Calculated properties

Formula & Space group & System & Theory & Remark & Result \\
\hline
TiGe2 (titanium digermanide) & - & film with its surfaces parallel to the (010) planes, roughly 11 Å in thickness, outermost Ge sites occupied by Al & PBE & - & density of states within about 0.2 eV of the Fermi level 0.693 states/eV per atom \\
WN2 & P-6m2 & - & r²SCAN & - & bulk modulus 376 GPa \\
ordered W0.5Mo0.5Te0.5Se1.5 & - & 2D form & PW91 & doubtful & electron affinity 3.46 eV \\
NbZrO4 & P-4m2 & Sc_Nb defect, -2.4% biaxial strain in the (001) plane, 1/4 doping & PBE & doubtful & density of states within about 0.4 eV of the Fermi level 0.337 states/eV per atom \\
ordered Ga0.5Al0.5P0.5Sb0.5 & R3m & Ga_Al⁰ defect, 28-atom host supercell, chemical potentials taken from the elemental phases & PBEsol & doubtful: it includes the strain energy of another functional's geometry & defect formation energy 0.29 eV \\
β-potassium carbonate & - & B_C defect, doped with 25% boron & r²SCAN & - & net spin moment of the cell 1 μB; largest spin moment on one atom 0.221 μB \\
ordered In0.5Ga0.5As0.5Sb0.5 & Pmm2 & As_Sb⁰ defect, simulation box of 32 atoms & PBEsol & - & mean outward shift of the defect site's first shell of neighbours -0.133 Å; largest shift of a host atom 0.135 Å \\
TiAu2 & I4/mmm & (001) surface plane, 16.9 Å thin film & WC & - & net moment 0.15 μB per atom \\